DFT results

HISS run on Ca2Rh2Zn (Immm) (remark: doubtful: it relaxed to a cell whose proportions differ from the given one's by over 8%) finished: calculated band gap = 0.0 eV